Calculated properties

We ran r²SCAN on TiAl [P4/mmm] (L10 structure, in biaxial tension in (110), equal strains in the plane, free along its normal) (remark: past the first instability in r2SCAN) and found that its E_strain at 18% biaxial strain is 551.7 meV atom⁻¹, its E_strain at 20% biaxial strain is 651.6 meV atom⁻¹, its E_strain at 22% biaxial strain is 753.9 meV atom⁻¹, its E_strain at 24% biaxial strain is 857.1 meV atom⁻¹ and its E_strain at 26% biaxial strain is 959.9 meV atom⁻¹.
We ran r²SCAN on an In atom (bonded to 6 O; 3.63 Å from the defect) at interstitial H (charge -1; as H on metal; nearest metals In at 1.7 Å, In at 2.1 Å, In at 2.9 Å, Ga at 3.0 Å and In at 3.6 Å) in indium gallium oxide (amorphous, 3 In per 1 Ga) (remark: such values missed their lab check, which had only other elements; a learned potential made the glass; usually not the lowest form at this charge; includes a lasting rearrangement of the glass) and found that its QCC C_Q for In-115 is 159 MHz and its asymmetry parameter η of the electric field gradient tensor is 0.60.
When the reaction SnH3* + H* → SnH2* + H2(g) (elimination from an adsorbed fragment; the group's H leaves with the other site's H) at two bonded surface atoms (Ge-SnH3 and Ge-H) on hydrogen-passivated germanium (110) surface outside the reaction site (1.36 nm² cell) is calculated with transition-state theory on rev-vdW-DF2//r2SCAN+rVV10 (remark: not checked against measurements), the common logarithm of the reaction rate constant over the barrier (s⁻¹) at T = 300 °C is 2.9, the common logarithm of the reaction rate constant over the barrier (s⁻¹) at T = 400 °C is 4.4 and the common logarithm of the reaction rate constant over the barrier (s⁻¹) at T = 500 °C is 5.5.
When an isolated Mg adatom on the bare TiC(100) surface is calculated with rev-vdW-DF2 (remark: the same calculation in r2SCAN+rVV10 missed its lab check on barriers), the lowest hopping diffusion barrier is 0.221 eV.
We ran r²SCAN on Ag_Zn in ZnInGaO₄ (zinc indium gallium oxide) [R3m] (ordered model, charge +1) and found that its distance between Ag and its nearest O neighbour is 2.00 Å, its radial force constant of the shortest Ag–O pair is 11.2 eV/Å², its interatomic distance r_Ag–O (2nd nearest O) is 2.05 Å, its Ag–O stretching force constant for the 2nd nearest O atom is 8.0 eV/Å², its silver–oxygen separation for the 3rd to 5th closest neighbouring oxygen atoms is 2.18 Å and its Ag–O stretching force constant for the 3rd to 5th nearest O atoms is 3.5 eV/Å².
We ran r2SCAN with semicore states on a Ga atom (bonded to 4 O at 1.83 to 1.90 Å) in gallium zinc oxide (amorphous, 1 Ga per 1 Zn) (defect-free, quenched sample 7) (remark: such values missed their lab check; a learned potential made the glass; the sign means little, as η is near 1) and found that its ⁷¹Ga QCC (C_Q) is -14.5 MHz.
We ran DD-PBE0 on HSE06 geometries on Al on Zr's site next to N on O's site in HfZrO4 [Pc] (polar orthorhombic phase, Hf and Zr in alternate (001) planes, charge +1, spin 1/2, on the O site with 1 Hf and 2 Zr at a mean 2.11 Å, about C1 symmetry, nucleus: N with 1 O at 1.41 Å, 1 Al at 1.93 Å and 1 Hf at 2.34 Å, part of the defect and with the most spin) and found that its a_iso(¹⁴N) is 30.9 MHz, its ¹⁴N anisotropic hyperfine constant b (A∥ = a + 2b) is 41.9 MHz, its ¹⁴N NQCC is -6.68 MHz and its spin density integrated over the atom's Voronoi cell is 0.807 electrons.
When a 0°-aligned BN bilayer undergoing interlayer slip from Ab-Bc to Ab-Ca stacking (under a vertical pressure of 2 GPa, sites lettered from the bottom, anions in capitals) is calculated with optB86b-vdW (remark: not checked against measurements; this method probably binds layers somewhat too strongly), the sliding energy barrier is 6.92 meV per unit cell and the activation energy per unit area for layer sliding is 1.268 meV/Å².
When the reaction C2H4(g) → C2H4* (addition to dangling bonds; one C atom bonds to each site) at two top atoms that face each other across a trough (bare C and bare C) on otherwise H-covered diamond(110) (1.07 nm² cell) is calculated with r2SCAN+rVV10 (remark: this method missed its lab check on barriers), the energy barrier measured from the adsorbed state is 0.33 eV, the ΔE‡ measured from the infinitely separated reactants is 0.15 eV, the backward reaction barrier is 3.70 eV and the overall activation energy, largest rise from any state to a later one is 0.33 eV.
When a nearest-neighbor P_N–V_N pair in hexagonal GaN (net spin 1 μB at charge +2 and 0 μB at charge +1) is calculated with r2SCAN + one-dimensional multiphonon theory with HSE06 coupling (remark: one charge is never the lowest (negative U); one charge would lose its carrier to a band; from an extrapolated curve; other routes probably dominate; such values missed their lab check badly, and real capture can be far faster), the direct multiphonon-emission cross section for conduction-band electron capture at 300 K, q = +2 is 4.3e-22 cm².
When interstitial Ta in WC [P-6m2] is calculated with r²SCAN (remark: not checked against measurements; it pushes an atom of W off its site), the heat of solution of Ta from bulk tantalum is 11.33 eV.
When an O atom (bonded to 2 In and 2 Zn; 2.63 Å from the defect) at interstitial H (charge -1; as H on metal; nearest metals Zn at 1.7 Å, In at 1.9 Å, Zn at 2.2 Å, Zn at 3.3 Å and Zn at 3.3 Å) in amorphous InGaZnO_x (In/Ga/Zn molar ratio 5/1/6) is calculated with LAK on r2SCAN geometries (remark: such values missed their lab check; a learned potential made the glass; usually not the lowest form at this charge), the ¹⁷O quadrupole coupling constant (C_Q) is 1.85 MHz.
When Cu in place of one Si atom 5.1 Å below the Si/Ti-terminated Ti5Si3(0001) surface is calculated with r2SCAN+rVV10 on rescaled rev-vdW-DF2 geometries (remark: the same calculation in rev-vdW-DF2 missed its lab check on pure metals; the slab may have a lower magnetic state), the formation energy of substitutional Cu on the Si site (referenced to the elemental solids) is 2.21 eV.
We ran r²SCAN on a monolayer of In₂SSe₂ adopting the α-In₂Se₃ structure, layer sequence Se–In–S–In–Se from top to bottom (relaxed from a polar start, fourfold metal below and sixfold above) (remark: not checked against measurements) and found that its in-plane lattice constant is 4.011 Å, its out-of-plane distance Δz between the two surface atomic planes is 6.55 Å, its out-of-plane offset of the central anion from the metals' mean height, positive upward is 0.399 Å, its out-of-plane dipole moment per unit area P_2D (positive upward) is -13.10 pC/m and its change in electrostatic potential from the vacuum below to the vacuum above is -1.479 V.
When the aqueous cleavage of the Sn-O bond of Sn(CH3)(OH)2-OSn(OH)2CH3 (a cluster model of a tin-oxo resist) by two HF (3 further explicit waters, etchant at 1 mol/L, its parts already together, an alternative to the lowest path found, a path on which the metal first binds the new group) is calculated with ωB97M-V/SMD//B3LYP-D4 (remark: this method missed its lab check; the metal has fewer neighbors than in many solids, so may react far more easily than its film; the metal may hold too few waters; ωB97M-V's barriers on metals are below measured ones; forms with a further bridge, which can be much lower, were left out), the activation free energy at 25 °C (largest rise from the reactants or any earlier minimum) is 36.0 kJ/mol.
When an In atom (bonded to 5 O; 3.74 Å from the defect) at an O vacancy holding one H (charge +1; as H on metal; the missing O was bonded to 2 In and 2 Ga; nearest metals Ga at 1.8 Å, In at 2.2 Å, Ga at 2.3 Å, In at 2.4 Å and Ga at 3.4 Å) in indium gallium oxide (amorphous, 2 In per 1 Ga) is calculated with r²SCAN (remark: such values missed their lab check, which had only other elements; a learned potential made the glass; the structure isn't a minimum in HSE06), the QCC C_Q for In-115 is 139 MHz and the asymmetry parameter η of the electric field gradient tensor is 0.42.
When the reaction SiH3CH3* → SiH2CH3* + H* on Si-terminated CoSi2(111) precovered with 0.7 iPr-dad per nm² (1.49 nm² cell, iPr-dad: 1,4-diisopropyl-1,4-diazabutadiene) is calculated with RPBE//rev-vdW-DF2 (remark: any barrier to entering the layer is left out; DFT didn't follow the whole path; an earlier saddle may be higher), the apparent activation energy relative to the gas-phase reactant is 0.45 eV.
We ran r2SCAN+rVV10 on the reaction O(surface) + 1/2 S2(g) → S(surface) + 1/2 O2(g) on initially bare MgO(100) in which 0.7 O per nm² have been substituted by S (1.41 nm² cell) (remark: not checked against measurements) and found that its coverage-averaged reaction energy, 0 → this coverage is 1.82 eV.
We ran r2SCAN+rVV10 on an m-ZrO₂ (111) slab in vacuum (P21/c, 6 cation layers) (bare, doped with 1 Si for Zr per 49 Å² cell, dopants in the outermost cation layer) (remark: this method missed its lab check) and found that its ΔE_seg of Si from the film centre (favourable if < 0) is -1.670 eV per Si.
When PH₂ adsorbed on Al/Cu-terminated η2-CuAl (001) (b < c < a axis convention) is calculated with rev-vdW-DF2, the d_min(P–Al), adsorbate P to surface Al is 2.45 Å and the P-H bond length of the adsorbed species is 1.43 Å.
We ran DD-r2SCAN on Sn_Hf in zircon-type HfSiO₄ (net spin 0 μB at charge 0 and 1 μB at charge -1) (remark: one charge is never the lowest (negative U); such values missed their lab check) and found that its Franck–Condon energy EFC in final charge state 0, from the ground-state geometry of initial charge state -1 is 1.50 eV, its Huang–Rhys factor in charge state 0, starting from the geometry of charge state -1 is 27, its effective phonon energy ħΩ in charge state 0, along the 0/-1 configuration coordinate is 51 meV, its Franck–Condon energy EFC in final charge state -1, from the ground-state geometry of initial charge state 0 is 1.53 eV, its Huang–Rhys factor in charge state -1, starting from the geometry of charge state 0 is 29 and its effective phonon energy ħΩ in charge state -1, along the 0/-1 configuration coordinate is 47 meV.
When H interstitial in amorphous In-Ge-O (In:Ge = 5:1) (mean over samples, Fermi level at the conduction band minimum, against ½H2) is calculated with HISS (remark: a learned potential made the glass; the activation energy is too high, to judge by measurements on In-Ga-Zn oxides), the formation energy of the most stable site plus percolation barrier for migration, charge +1 is 0.17 eV.
When the ligand transfer F* + B(OCH3)3 → OCH3* + BF(OCH3)2, which hands OCH3 to a top Hf atom (originally bonded to 5 F and 3 O) on fluorinated m-HfO₂(1̄11) with 18.3 F/nm² (1.31 nm² cell) is calculated with r2SCAN+rVV10 (remark: this method missed its lab check on barriers; a higher saddle may lie on the way; other bonds change too; the barrier may be largely the molecule's release from another site; the product has a lower form; the starting site has a lower form; the surface is metastable, as it has a lower form), the effective activation energy Ea,eff (largest uphill climb from any state to a later one, desorption included) is 1.06 eV.
We ran G0W0@ωB97X-D3(BJ)//ωB97X-D3(BJ) on gaseous NiCl (name: nickel monochloride) (remark: not checked against measurements; an electronic state is unsure) and found that its negative of the energy of occupied level 1 relative to vacuum, counted from the highest, degenerate levels grouped is 9.0 eV, its negative of the energy of occupied level 2 relative to vacuum, counted from the highest, degenerate levels grouped is 9.2 eV, its negative of the energy of occupied level 3 relative to vacuum, counted from the highest, degenerate levels grouped is 9.3 eV, its negative of the energy of occupied level 4 relative to vacuum, counted from the highest, degenerate levels grouped is 9.7 eV, its negative of the energy of occupied level 5 relative to vacuum, counted from the highest, degenerate levels grouped is 9.9 eV and its negative of the energy of occupied level 6 relative to vacuum, counted from the highest, degenerate levels grouped is 10.4 eV.
We ran r²SCAN on Co_La in hexagonal La₂O₃ (net spin 2 μB at charge -2 and 1 μB at charge -3) (remark: it has rearranged away from the named sites; such energies were too low in their lab check) and found that its vertical defect-to-conduction-band transition energy, initial charge -3 is 1.10 eV.
When H interstitial in amorphous In-Mg-O (In:Mg = 5:1) (145-atom sample no. 6) is calculated with r2SCAN + transition-state theory (remark: a learned potential made the glass; the activation energy is too high, to judge by measurements on In-Ga-Zn oxides), the log10 of the defect diffusion coefficient in cm²/s for charge state +1 at 100 °C is -22.2, the log10 of the defect diffusion coefficient in cm²/s for charge state +1 at 200 °C is -17.9, the log10 of the defect diffusion coefficient in cm²/s for charge state +1 at 300 °C is -15.0 and the log10 of the defect diffusion coefficient in cm²/s for charge state +1 at 400 °C is -13.0.
We ran r²SCAN on a nearest-neighbor P_Si–Oᵢ pair in β-Si₃N₄ (net spin 0 μB at charge +1 and 1 μB at charge 0, in a metastable form at charge 0) (remark: the pair isn't bound at some charges; the carrier changes its orbital on the way; from an extrapolated curve; such barriers missed their lab check, and real ones can be far lower) and found that its Eb,n (classical, CC diagram, q = +1 before capture) is 0.01 eV.
We ran RPBE on rescaled r2SCAN geometries on the Ti-Ti pair (Ti on Rh's site) in Rh [Fm-3m] (108-site supercell) (remark: the same calculation in r2SCAN missed its lab check on indium's pairs in Cu and Ag; the interaction reaches far, so further shells and periodic images may matter) and found that its binding energy (most stable structure identified, positive for attraction and negative for repulsion) is -0.068 eV.
We ran ωB97M-V/SMD//B3LYP-D4 on the Zr-O hydrolysis step in acidic wet etching of ZrO₂ (modeled by the Zr(OH)₃-OZr(OH)₃ cluster) with aqueous H₃O⁺ (no further explicit waters, etchant at 1 mol/L, hydrolysis) (remark: this method missed its lab check; the change with temperature is unreliable; the metal has fewer neighbors than in many solids, so may react far more easily than its film; the metal may hold too few waters; with so few waters the barrier may be far off; ωB97M-V's barriers on metals are below measured ones; forms with a further bridge, which can be much lower, were left out) and found that its activation free energy at 80 °C (largest rise from the reactants or any earlier minimum) is 61.7 kJ/mol, its log₁₀(k_TST/s⁻¹) per bond (80 °C, [etchant] = 1 M) is 3.7, its activation free energy at 160 °C (largest rise from the reactants or any earlier minimum) is 62.7 kJ/mol and its log₁₀(k_TST/s⁻¹) per bond (160 °C, [etchant] = 1 M) is 5.4.
When a Hf atom (bonded to 6 O at 2.04 to 2.24 Å; 3.4 Å from the defect's centre; at the interface) at an O vacancy with added N (charge +3; spin moment 2 μB; 0.1 Å into the amorphous HfO2 from the interface) in a stack of amorphous HfO2 on amorphous InGa3Zn2O8 is calculated with PBEsol ΔSCF on HSE06 geometries (remark: atoms' shifts narrowly missed their lab check; one small model of the interface; the mean of any spin-split line; includes a wider rearrangement of the stack; atoms move off their sites; the frozen core made Hf's shifts 21% too large in test molecules), the Hf 4f BE shift vs. the same atom without the defect is 0.72 eV.
We ran r²SCAN on B_Si in sinoite (Si₂N₂O) (net spin 2 μB at charge +1 and 1 μB at charge 0) (remark: one charge would lose its carrier to a band; from an extrapolated curve; such barriers missed their lab check, and real ones can be far lower) and found that its Marcus barrier for valence-band hole capture by the 0 charge state is 0.23 eV.
We ran rev-vdW-DF2 on the reaction 1/2 [ScBr3]2(g) + 4 SiH4(g) → ScSi(s) + 3 SiH3Br(g) + 7/2 H2(g) (remark: this method missed its lab check, putting depositions too far uphill) and found that its reaction energy without zero-point or thermal corrections is 1.19 eV, its Gibbs free energy change at 200 °C for gaseous reactants and products each at 1 bar is 0.06 eV, its Gibbs free energy change at 300 °C for gaseous reactants and products each at 1 bar is -0.16 eV and its Gibbs free energy change at 400 °C for gaseous reactants and products each at 1 bar is -0.38 eV.